DFT results

| compound | symmetry | theory | result |
|---|---|---|---|
| La5NaS8 | I-4, #82 | r2SCAN+SOC | SO split-off energy 0.16 eV; VB spin splitting 0.00 meV; spin splitting of the conduction band 0.00 meV |
| InZn2LiS4 | I-42m, #121 | r2SCAN+SOC | SO split-off energy 0.066 eV; VB spin splitting 0.00 meV; spin splitting of the conduction band 0.00 meV |
| Li2InGaS4 | I-4 | r2SCAN+SOC | SO split-off energy 0.081 eV; VB spin splitting 0.00 meV; spin splitting of the conduction band 0.00 meV |
| RhFr3H6 | Fm-3m, #225 | r2SCAN+SOC | SO split-off energy 0.14 eV; VB spin splitting 0.00 meV; valence-band spin-splitting coefficient α 0.00 eV Å; spin splitting of the conduction band 0.00 meV; spin-splitting strength α in the conduction band 0.00 eV Å |
| AcTeCl | P4/nmm, #129 | r2SCAN+SOC | SO split-off energy 1.00 eV; VB spin splitting 0.00 meV; valence-band spin-splitting coefficient α 0.00 eV Å; spin splitting of the conduction band 0.00 meV; spin-splitting strength α in the conduction band 0.00 eV Å |
| UAcN3 | Pm-3m, #221 | r2SCAN+SOC | SO split-off energy 1.90 eV; VB spin splitting 0.00 meV; valence-band spin-splitting coefficient α 0.00 eV Å; spin splitting of the conduction band 0.00 meV; spin-splitting strength α in the conduction band 0.00 eV Å |
| La3ZnGaSe7 | P63 | r2SCAN+SOC | SO split-off energy 0.42 eV; VB spin splitting 13 meV; valence-band spin-splitting coefficient α 0.24 eV Å; spin splitting of the conduction band 6 meV |
| MgTiPt2Sb2 | I-42d | r2SCAN+SOC | SO split-off energy 0.49 eV; VB spin splitting 32 meV; valence-band spin-splitting coefficient α 0.38 eV Å; spin splitting of the conduction band 0.00 meV |
| Zn4OS3 | P-43m, #215 | r2SCAN+SOC | SO split-off energy 0.040 eV; VB spin splitting 0.00 meV; spin splitting of the conduction band 0.00 meV |
| cubic SrHfO3 | Pm-3m | r2SCAN+SOC | SO split-off energy 0.018 eV; VB spin splitting 0.00 meV; valence-band spin-splitting coefficient α 0.00 eV Å; split-off gap in the conduction band 0.26 eV; spin splitting of the conduction band 0.00 meV |
| Tl4Pa3SbO12 | Im-3m | r2SCAN+SOC | SO split-off energy 0.036 eV; VB spin splitting 0.00 meV; valence-band spin-splitting coefficient α 0.00 eV Å; spin splitting of the conduction band 0.00 meV; spin-splitting strength α in the conduction band 0.00 eV Å |
| ordered Sr0.2Ca0.8S | C2/m, #12 | r2SCAN+SOC | SO split-off energy 0.093 eV; VB spin splitting 0.00 meV; valence-band spin-splitting coefficient α 0.00 eV Å; spin splitting of the conduction band 0.00 meV; spin-splitting strength α in the conduction band 0.00 eV Å |
| defect chalcopyrite Ga2HgSe4 | - | r2SCAN+SOC | SO split-off energy 0.38 eV; VB spin splitting 0.00 meV; valence-band spin-splitting coefficient α 0.11 eV Å; spin splitting of the conduction band 0.00 meV |
| BeCd3Te4 | I-42m, #121 | r2SCAN+SOC | SO split-off energy 0.85 eV; VB spin splitting 0.00 meV; spin splitting of the conduction band 0.00 meV |
| PdRb2BrCl3 | Amm2, #38 | r2SCAN+SOC | SO split-off energy 0.23 eV; VB spin splitting 0.00 meV; spin splitting of the conduction band 0.00 meV |
| InAgGeSe4 | I-4, #82 | r2SCAN+SOC | SO split-off energy 0.28 eV; VB spin splitting 13 meV; valence-band spin-splitting coefficient α 0.22 eV Å; spin splitting of the conduction band 0.00 meV; spin-splitting strength α in the conduction band 0.06 eV Å |
| RuYKH6 | F-43m, #216 | r2SCAN+SOC | SO split-off energy 0.13 eV; VB spin splitting 0.00 meV; spin splitting of the conduction band 0.00 meV; spin-splitting strength α in the conduction band 0.08 eV Å |
| Sn2BeMgAs4 | I-4, #82 | r2SCAN+SOC | SO split-off energy 0.31 eV; VB spin splitting 1 meV; valence-band spin-splitting coefficient α 0.10 eV Å; spin splitting of the conduction band 0.00 meV; spin-splitting strength α in the conduction band 0.12 eV Å |
| Ca3NF3 | Pm-3m, #221 | r2SCAN+SOC | SO split-off energy 0.001 eV; VB spin splitting 0.00 meV; valence-band spin-splitting coefficient α 0.00 eV Å; spin splitting of the conduction band 0.00 meV; spin-splitting strength α in the conduction band 0.00 eV Å |
| chalcopyrite GaLiTe2 | I-42d, #122 | r2SCAN+SOC | SO split-off energy 0.86 eV; VB spin splitting 7 meV; valence-band spin-splitting coefficient α 0.24 eV Å; spin splitting of the conduction band 3 meV |
| BeMgSi2P4 | I-4, #82 | r2SCAN+SOC | SO split-off energy 0.056 eV; VB spin splitting 0.00 meV; spin splitting of the conduction band 0.00 meV |
| RbSc5Se8 | C2/m | r2SCAN+SOC | SO split-off energy 0.39 eV; VB spin splitting 0.00 meV; valence-band spin-splitting coefficient α 0.00 eV Å; spin splitting of the conduction band 0.00 meV; spin-splitting strength α in the conduction band 0.00 eV Å |
| antiperovskite Na3OBr | - | r2SCAN+SOC | SO split-off energy 0.051 eV; VB spin splitting 0.00 meV; valence-band spin-splitting coefficient α 0.00 eV Å; spin splitting of the conduction band 0.00 meV; spin-splitting strength α in the conduction band 0.00 eV Å |
| Ti3Pt4As4 | I-42m | r2SCAN+SOC | SO split-off energy 0.52 eV; VB spin splitting 0.00 meV; spin splitting of the conduction band 0.00 meV |